First-principles data

At the PBEsol+D3 level, MgCdHg2Se4 in Cm (remark: doubtful: it includes the strain energy of another functional's geometry) shows a formation energy of -0.51 eV/atom.

At the r²SCAN level, IrNiCu in I4mm (at 10 GPa) (remark: without LO-TO splitting) shows a highest zone-center phonon frequency of 286 cm-1.

According to LDA, Ti2Rh4SiGe in Cmmm ((001) in-plane biaxial strain of -0.75%) has a calculated band gap of 0.00 eV.

At the PBEsol+DMFT level, TiIrAgAl6 in P4mm shows a calculated band gap of 0.00 eV.

At the vdW-DF2 level, ordered Ge0.125Si0.875C in F-43m shows a volume of 11.1 Å³/atom.

According to GGA-PBEsol, Ti3Cr2 in R-3m (on the lattice of Ti3Mo2) has a lowest optical phonon at the zone centre (negative if imaginary) of 106.7 cm⁻¹.

According to MS-PBEl, TaPt2 in I4/mmm has a formation energy of -0.78 eV/atom.

According to HSE06, ordered Si0.5Sn0.5 in P-6m2 ((0001) in-plane biaxial strain of -0.8%) has a calculated smallest direct gap of 0.808 eV, an energy relative to the unstrained cell of 1.745 meV/atom and a mean in-plane stress, positive in tension of -1.327 GPa.

At the optB88-vdW level, ZrHfGe2O8 in Immm (at 5 GPa) shows a volume of 11.1 Å³/atom.

According to SOGGA, Ca2Mn4PbGe3 in Amm2 has a net magnetic moment of 0.83 μB/atom.

According to LDA, ZrHfSe4 in C2/m (remark: doubtful: it includes the strain energy of another functional's geometry) has a formation energy of -1.37 eV/atom.

According to HSE06, Ag2CdGeS3Se in Cm has a calculated band gap of 1.42 eV.